According to r2SCAN, monoclinic (P21/c) Hf0.5Zr0.5O2 with Ba on 6.25% of the cation sites and compensating vacancies on 3.12% of the O sites (clamped to the polar phase's (001) plane at 0% biaxial strain, in its own lowest orientation, one quasi-random Hf15Zr15Ba2O62 cell) (remark: not checked against measurements) has an orientationally averaged static dielectric constant, clamped cell of 19.6, a static relative permittivity perpendicular to the film plane, strain held fixed, long axis along the normal and twofold axis lying in the plane of 17.0, an average high-frequency dielectric constant ε∞ of 4.69, a lowest eigenvalue of the clamped static dielectric tensor of 16.3, an intermediate principal low-frequency dielectric constant at constant strain, ionic plus electronic of 20.8 and a maximum principal value of the clamped static dielectric tensor (constant strain) of 21.6.
According to rev-vdW-DF2, CH2C(CH2)N adsorbed on Al/Cu-terminated η2-CuAl(001) (axes b < c < a) (remark: this method missed its lab check) has a formation energy (gas-phase references: CH4, NH3, H2) of 2.15 eV.
At the ωB97M-V//ωB97X-D3(BJ) level, gaseous ScCl3(thf) (name: trichloro(tetrahydrofuran)scandium) shows a Cl 3p character of the orbital vacated on vertical ionization of 100 % and a r_rms (ionized orbital, vertical ionization) of 2.5 angstrom.
According to BEEF-vdW on rev-vdW-DF2 geometries, an ordered monolayer of the aminosilane C15H33NSi (O-H* + R-SiMe2(NMe2) → O-SiMe2R* + HNMe2, R = undec-10-enyl) on 4H-SiC(0001) slab whose top Si atoms each carry one OH (surface density 2.44 molecules per nm², 1 in each cell) (remark: not checked against measurements; on the hexagonally stacked one of this polytype's two terraces) has an average reaction energy per adsorbate (uncoated surface and gas as reference, negative = favourable) of -0.41 eV.
At the TASK on r2SCAN geometries level, heavily doped InSb (F-43m) with 1.56% substitution of In by Cd ([Cd] = 2.3×10²⁰ cm⁻³) (regular array of uncharged dopant atoms, r2SCAN+rVV10-optimized cell of the undoped host, spin-orbit effects omitted) (remark: the same calculation in HSE06 missed its lab check) shows a blue shift of the absorption edge of 0.264 eV, a m*_opt (holes) of 0.358 m0 and a ħω_p of 0.931 eV.
At the DD-r2SCAN level, a Zn substitutional on Ga next to a Ga monovacancy in GaN (μ_tot(q = -1) = 3 μB, μ_tot(q = -2) = 2 μB) (remark: the spin is unsure; the pair isn't bound at some charges; from an extrapolated curve; such barriers missed their lab check, and real ones can be far lower) shows a ΔEb for electron capture, q = -1 (classical, from potential energy curves along the configuration coordinate) of 0.53 eV.
At the rev-vdW-DF2 level, the bond-breaking step that turns adsorbed CH3O into adsorbed CH3 plus oxygen adatom on Co/Si-terminated CoSi2(110) (remark: not checked against measurements) shows a ΔE_rxn (species adsorbed separately) of -0.97 eV.
At the optB86b-vdW on r2SCAN geometries level, Ag migration by the vacancy mechanism in Mo2C in Pbcn (on Mo's site, paired with a vacancy of Mo, axes a < c < b) (remark: not checked against measurements; activation energies built on it missed their lab check) shows a 3D migration barrier of 2.96 eV and a peak energy of the highest impurity–vacancy exchange step, measured from the most strongly bound impurity–vacancy pair of 1.33 eV.
According to r2SCAN ΔSCF on r2SCAN+rVV10 geometries, a C atom (in C6H18N3Ti; bonded to 3 H and N; one of 6 alike) of the adsorbed product of the step Si-H* + Ti(NMe2)4 → Si-Ti(NMe2)3* + HNMe2 on Si0.5Ge0.5(100)-(2×1), with one H on each dimer atom (coverage 0.82 per nm²) (remark: not checked against measurements; one random arrangement of the alloy; the product may have lower forms) has a ΔBE(C 1s) referenced to C with 3 H neighbors and one N neighbor in gaseous Ti(NMe2)4, 8-atom average of -0.55 eV, an initial-state part of the C 1s shift (relative to C bonded to 3 H and N in gaseous Ti(NMe2)4, a mean over 8 such atoms) of 1.08 eV and a final-state (screening) part of the C 1s shift (relative to C bonded to 3 H and N in gaseous Ti(NMe2)4, a mean over 8 such atoms) of -1.63 eV.
According to r2SCAN+rVV10, the band of the skeletal bend at CH bonded to two C and two Mo (the lower in wavenumber of 2 such; 2 modes per cell) at the reacting site before the step C5H5* + H* → CpH (earlier: CpH dissociates at a bond to H) on Mo(110) with no preadsorbed species (A_cell = 1.1 nm²) (remark: such values missed their lab check in r2SCAN+rVV10) has an intensity-weighted band centre (harmonic) of 565 cm^-1 and a harmonic wavenumber with deuterium substituted for hydrogen of 495 cm^-1.
According to RPBE//rev-vdW-DF2, Al(N(CH3)2)3 adsorbed on Al/Ni-terminated NiAl(110) precovered with 3.7 PF3 per nm² (lateral cell area: 1.64 nm²) (remark: the same calculation in rev-vdW-DF2 missed its lab check on clean surfaces; the layer rearranges into a higher form than its reference, and a lower one may exist) has a surface binding energy of the adsorbate, Eb (negative if bound) of 2.10 eV and a ΔE_ads relative to the clean surface (positive = weaker adsorption) of 2.85 eV.
According to r2SCAN, N replacing O near the interface of an amorphous SiO2 layer on amorphous InGaZnO4 (6.3 Å deep in a-InGaZnO4, measured from interface 2) (remark: one site in one model; the glass itself may hold the carrier; includes a wider rearrangement of the stack; the same calculation in HSE06 missed its lab check) has a +2/-1 trap level above the valence band edge of amorphous InGaZnO4 of 1.34 eV.
According to r2SCAN, a La substitutional on Al next to an Y substitutional on Al in corundum (Al2O3) (ground-state configuration in each charge state) (remark: not checked against measurements) has a relaxation volume in charge state 0 of 30.6 Å³, a rate of change of formation energy with (001) in-plane biaxial tensile strain at charge 0 of -1048 meV/%, a lowest slope of formation energy vs. tensile strain among defect orientations, uniaxial stress along [100], charge 0 of -389 meV/% and a rate of change of the formation energy with uniaxial-stress tensile strain along [100], q = 0, highest value over orientations of -352 meV/%.
At the RPBE level, a normal Hf–O bond near the HfO2/Ge interface on the (001) face (1.8 Å into the amorphous HfO2 from interface 1, the upper (001) face of Ge against HfO2, total charge 0, reaction: among the atoms of Hf-O + H2O, a step that breaks Ge-Ge, O-Hf, O-Hf, Hf-O and O-H and forms Ge-O, Hf-O, Hf-O and O-H) (remark: one path at one site in one model; an end point may not be fully relaxed; not checked against measurements) shows a ΔEFS vs. neutral site + H2O(g) of -0.50 eV.
According to r2SCAN on HSE06 geometries, a F substitutional on O next to an Y substitutional on Zr in monoclinic ZrO2 in P2_1/c, #14 (charge -1, spin 1/2, on the O site with 3 Zr at a mean 2.09 Å, about C1 symmetry, nucleus: Zr with 7 O at 2.06 to 2.25 Å, 3.4 Å from the atom with the most spin) has a N↑ − N↓ in the atom's Voronoi cell of 0.039 electrons.
According to HSE06, a Cu substitutional on B in cubic BAs (ground-state configuration in each charge state) (remark: it may have changed its form; not checked against measurements) has a strain-induced shift in formation energy for the lowest-energy defect orientation, uniaxial stress along [110], -1% strain, q = -1, EF = E_VBM of -60 meV.